The (311) surface plane of cubic Laves phase EuRh2 (top layer half a layer of Rh, then Eu) was studied in DFT (r2SCAN), where its work function equals 3.41 eV.

The (001) surface plane of tetragonal Mg3Pd4Ga in I4/mmm, No. 139 (top layer 2 Mg, then 2 Pd) was studied in DFT (r2SCAN), where its work function equals 3.40 eV.